Calculated properties

Formula  Symmetry  System  Functional  Result
tetragonal SrAl4  I4/mmm  (100) face, 6.6 Å thick film  LDA  density of states within about 0.2 eV of the Fermi level 0.587 states/eV per atom
monoclinic CaZrCo4Si4  C2/m  (010) face, 7.6 Å thick film  PBE  work function 4.2 eV
monoclinic WMo3S2Se6  Cm  neutral molybdenum-site vacancy (site 3 of 3), 24-atom supercell, elemental reference states  r2SCAN+D3(BJ)  formation energy 5.4 eV
TaAl  R-3m  (10-10) surface, 4.2 Å film  PBE  work function 4.0 eV